Calculated properties

When Mg2GeO4 (Fd-3m) is calculated with r2SCAN (on a learned potential's structures, which DFT didn't relax again where its forces were small, with any size correction from that potential's own relaxations), the lowest energy barrier for long-range migration of interstitial Cu is 0.209 eV.
When SrBi3Fe3TiO12 (R3, no. 146) is calculated with r2SCAN+U (on a learned potential's structures, which DFT didn't relax again where its forces were small, with any size correction from that potential's own relaxations), the lowest energy barrier for long-range migration of interstitial Cu is 0.997 eV.
When Li5ScO4 (P2/m, no. 10) is calculated with r2SCAN (on a learned potential's structures, which DFT didn't relax again where its forces were small, with any size correction from that potential's own relaxations), the lowest energy barrier for long-range migration of interstitial Cu is 0.547 eV.
When Ni-diopside (CaNiSi2O6) is calculated with r2SCAN (on a learned potential's structures, which DFT didn't relax again where its forces were small, with any size correction from that potential's own relaxations), the lowest energy barrier for long-range migration of interstitial Cu is 0.304 eV.
When CaSc2O4 (Pnma, no. 62) is calculated with r2SCAN (on a learned potential's structures, which DFT didn't relax again where its forces were small, with any size correction from that potential's own relaxations), the lowest energy barrier for long-range migration of interstitial Cu is 0.128 eV.
We ran r2SCAN (on a learned potential's structures, which DFT didn't relax again where its forces were small, with any size correction from that potential's own relaxations) on SrLu2O4 (Pnma, no. 62) (remark: here with no correction for the supercell's size) and found that its lowest energy barrier for long-range migration of interstitial Cu is 0.58 eV.
When forsterite (Mg2SiO4) (Pnma, no. 62) (ion: Cu, by: interstitial, directions: 1) is calculated with r2SCAN (on a learned potential's structures, which DFT didn't relax again where its forces were small, with any size correction from that potential's own relaxations), the lowest energy barrier for long-range migration of interstitial Cu is 0.98 eV.
When Al2Ge2O7 (C2/c, no. 15) is calculated with r2SCAN (on a learned potential's structures, which DFT didn't relax again where its forces were small, with any size correction from that potential's own relaxations), the lowest energy barrier for long-range migration of interstitial Cu is 0.34 eV.
We ran r2SCAN (on a learned potential's structures, which DFT didn't relax again where its forces were small, with any size correction from that potential's own relaxations) on Mn(NO3)2 (Pa-3, no. 205) (remark: here with no correction for the supercell's size) and found that its lowest energy barrier for long-range migration of interstitial Cu is 0.502 eV.
When Ba2Sc2O5 (Ima2, no. 46) (ion: Cu, by: interstitial, directions: 1) is calculated with r2SCAN (on a learned potential's structures, which DFT didn't relax again where its forces were small, with any size correction from that potential's own relaxations) (remark: here with no correction for the supercell's size), the lowest energy barrier for long-range migration of interstitial Cu is 0.923 eV.
When Ti2Si2O7 (C2/m, no. 12) is calculated with r2SCAN (on a learned potential's structures, which DFT didn't relax again where its forces were small, with any size correction from that potential's own relaxations), the lowest energy barrier for long-range migration of interstitial Cu is 0.726 eV.
When Mg2AsN3 (Cmc2_1, no. 36) is calculated with r2SCAN (on a learned potential's structures, which DFT didn't relax again where its forces were small, with any size correction from that potential's own relaxations), the lowest energy barrier for long-range migration of interstitial Cu is 0.282 eV.